DFT results

With DD-PBE0 on HSE06 geometries, we obtain for a pair made of a Si interstitial and B on a lattice site in diamond cubic Si [Fd-3m, cubic] (charge 0, spin 1/2, about Cs symmetry, nucleus: Si with 4 Si at 2.34 to 2.35 Å, 3.48 Å from the atom with the most spin, mean of 2 alike) (remark: this charge is never the stable one) an integrated spin magnetization in the atom's Voronoi volume of 0.032 electrons.

Calculations on an oxygen divacancy in polar orthorhombic HfO2 [Pca21, orthorhombic] (charge +1, spin 1/2, on the O site with 3 Hf at a mean 2.10 Å and the O site with 4 Hf at a mean 2.18 Å, about C1 symmetry, nucleus: Hf with 6 O at 2.04 to 2.22 Å, 6.5 Å from the atom with the most spin) with r2SCAN on HSE06 geometries (remark: the electron may be partly the host's own) yield an integrated spin magnetization in the atom's Voronoi volume of 0.103 electrons.

With DD-PBE0 on HSE06 geometries, we obtain for interstitial O next to interstitial O in α-quartz SiO2 [P3221] (charge +1, spin 1/2, about C2 symmetry, nucleus: Si with 4 O at 1.60 to 1.64 Å, 2.75 Å from the atom with the most spin, mean of 2 alike) an integrated spin magnetization in the atom's Voronoi volume of 0.000 electrons.

Calculations on an interstitial C atom in zinc-blende GaAs [F-43m, cubic] (charge +1, spin 1/2, about C2v symmetry, nucleus: Ga with 4 As at 2.43 to 2.46 Å, 3.47 Å from the atom with the most spin, mean of 4 alike) with r2SCAN on HSE06 geometries yield an integrated spin magnetization in the atom's Voronoi volume of 0.030 electrons.

With r2SCAN on HSE06 geometries, we obtain for a Si monovacancy in zinc-blende Si0.5Ge0.5 [F-43m, cubic] (an ordered alloy, charge -3, spin 1/2, about C2v symmetry, nucleus: Si with 4 Ge at 2.40 Å, 6.23 Å from the atom with the most spin, mean of 4 alike) an integrated spin magnetization in the atom's Voronoi volume of 0.009 electrons.

With HSE06, we obtain for a pair made of an interstitial H atom and an O monovacancy in monoclinic ZrO2 [P21/c, monoclinic] (charge -2, spin 1/2, on the O site with 4 Zr at a mean 2.21 Å, about C1 symmetry, nucleus: Zr with 6 O at 2.11 to 2.29 Å, with the most spin) an integrated spin magnetization in the atom's Voronoi volume of 0.273 electrons, a l = 0 projected spin population in the atom's PAW sphere of 0.015 electrons, a spin-up minus spin-down p occupation in the atom's PAW sphere of 0.001 electrons, a d-orbital spin population in the atom's PAW sphere of 0.166 electrons and a f-electron spin density integrated over the atomic PAW sphere of 0.001 electrons.

With HSE06, we obtain for a pair made of an interstitial N atom and an interstitial N atom in 4H-SiC (4H polytype, charge -1, spin 1/2, about C1 symmetry, nucleus: Si with 4 C at 1.85 to 1.90 Å, 2.52 Å from the atom with the most spin) (remark: this charge is never the stable one) an integrated spin magnetization in the atom's Voronoi volume of 0.056 electrons, a l = 0 projected spin population in the atom's PAW sphere of 0.014 electrons, a spin-up minus spin-down p occupation in the atom's PAW sphere of 0.034 electrons and a d-orbital spin population in the atom's PAW sphere of 0.003 electrons.

With HSE06, we obtain for Si-site Ti in β-Si3N4 (charge -1, spin 1/2, about Cs symmetry, nucleus: Si with 4 N at 1.67 to 1.74 Å, 3.13 Å from the atom with the most spin) an integrated spin magnetization in the atom's Voronoi volume of 0.004 electrons, a l = 0 projected spin population in the atom's PAW sphere of 0.002 electrons and a spin-up minus spin-down p occupation in the atom's PAW sphere of 0.003 electrons.

With DD-PBE0 on HSE06 geometries, we obtain for a phosphorus–gallium divacancy in zinc-blende GaP (charge +2, spin 1, about Cs symmetry, nucleus: P with 3 Ga at 2.35 to 2.36 Å, with the most spin) an integrated spin magnetization in the atom's Voronoi volume of 0.515 electrons.